1. Mg2NiRu3Sn2 in P-4m2: DFT-r2SCAN (remark: the magnetic order is undecided) net spin moment 0.04 Bohr magnetons per atom